Computed values

amorphous indium-zinc oxide (1:2 In:Zn), O atom (bonded to 4 Zn at 1.92 to 2.03 Å), pristine, quenched model 1 by HSE06 on r²SCAN geometries (remark: such values missed their lab check; a learned potential made the glass) -> quadrupole coupling C_Q of ¹⁷O -1.11 MHz
6-atom Al cluster on the clean buckled-dimer Si(100)-p(2×2) surface, most stable three-dimensional or standing geometry by r²SCAN+rVV10 -> shortest Al-Al distance within the cluster 2.51 Å, shortest distance to a surface Si atom 2.41 Å, net Hirshfeld spin moment on the cluster 0.0 μB, adhesion energy against the free cluster frozen in this shape (positive if bound) 11.34 eV
CdTi2C MAX phase, DFT-r2SCAN optimised crystal structure by HSE06 + Boltzmann transport with a constant mean free path (remark: the same calculation in r2SCAN missed its lab check; a component's sign depends on the scattering that is assumed; so anisotropic that a polycrystal's value can lie far from the mean) -> ordinary weak-field Hall coefficient at 295 K (negative if electron-like) (field along a) 7.20 ×10⁻¹⁰ m³/C, ordinary weak-field Hall coefficient at 295 K (negative if electron-like) (field along c) 0.656 ×10⁻¹⁰ m³/C, ordinary weak-field Hall coefficient at 295 K (negative if electron-like) (averaged over directions) 5.01 ×10⁻¹⁰ m³/C
gaseous BMeBr, name: bromo(methyl)boron by ωB97M-V//ωB97X-D3(BJ) -> change in the cation's energy on relaxing from the neutral's geometry -1.36 eV, change in the anion's energy on relaxing from the neutral's geometry -0.48 eV
initially bare monoclinic ZrO2 (-111) surface at a HCl coverage of 6.8 nm⁻², lateral cell area of 1.33 nm² by r²SCAN+rVV10 (remark: a rebuilt layer, which a real surface needn't reach) -> shift of the vacuum level from the unmodified surface (against the potential deep in the slab) 1.62 eV
H at an interstitial site near the interface between (1-100)-oriented 4H-SiC and its SiO2 overlayer, 0.1 Å into the 4H-SiC from interface 1, bonded to 1 O at charge +1, bonded to 1 O at charge -1 by HSE06 (remark: one site in one model; the H stays a proton, with its electrons on the stack's own atoms; its depth differs with its charge; this method missed its lab check) -> effective correlation energy U (charge 0) 0.20 eV
polar dissociation of an isolated Mo(CO)5(PF3) molecule to Mo(CO)4(PF3)⁻ and CO⁺ by electron impact by ωB97M-V//ωB97X-D3(BJ) (remark: not checked against measurements) -> thermochemical threshold energy at 0 K 13.81 eV
elementary step Al(CH3)ClI* → Al(CH3)I* + Cl* at the Al/Sc-terminated (111) surface of Al3Sc by rev-vdW-DF2 (remark: this method missed its lab check) -> activation barrier from the adsorbed reactant 0.31 eV, energy of the transition state relative to the gas-phase reactant -1.78 eV
aqueous conversion of [WO2(H3SiO4)2(H2O)2] (octahedral, singlet, ligand bound by 2 O, protonated at O ×6) to [WO(H3SiO4)2(OH)2(H2O)] (octahedral, singlet, ligand bound by 2 O, protonated at O ×6), balanced by liquid water; ligand, in any protonation state: silicate by ωB97M-V/SMD//B3LYP-D4 with 12 explicit outer waters and a learned potential's vibrations (remark: not checked against measurements; unsure by about 10 kJ/mol) -> standard Gibbs energy change at 25 °C 32.0 kJ/mol
gaseous POF2, name: difluorooxophosphorus by ωB97M-V//ωB97X-D3(BJ) (remark: not checked against measurements) -> vertical ionization energy 11.36 eV, adiabatic ionization energy 9.99 eV, vertical electron affinity 2.50 eV, adiabatic electron affinity 3.36 eV, anion vertical detachment energy 3.94 eV
the reaction Hf(NH3)* → Hf(NH2)* + H* on Hf/N-terminated HfN(100) by optB88-vdW//rev-vdW-DF2 (remark: this method puts whole depositions too far uphill; the program warned about an electronic state) -> reaction energy (each species adsorbed separately) -1.55 eV
wurtzite GaN [P63mc], Mn on Ga's site, net spin 4 μB at charge 0 and 5 μB at charge -1 by HSE06 (remark: such values missed their lab check) -> relaxation energy (charge 0, from the geometry of charge -1) 0.65 eV, Huang Rhys factor (charge 0, from the geometry of charge -1) 10, effective phonon energy (charge 0, along the 0/-1 configuration coordinate) 57 meV, relaxation energy (charge -1, from the geometry of charge 0) 0.72 eV, Huang Rhys factor (charge -1, from the geometry of charge 0) 12, effective phonon energy (charge -1, along the 0/-1 configuration coordinate) 55 meV